DFT results

hybrid DFT (HSE06) run on GaGe₂Bi (space group I4̄2d) (remark: doubtful: it includes the strain energy of another functional's geometry) finished: E_form = 0.10 eV/atom
hybrid DFT (HSE06) run on ordered CdSnAs₁.₅Sb₀.₅ (space group C2) finished: E_form = -0.17 eV/atom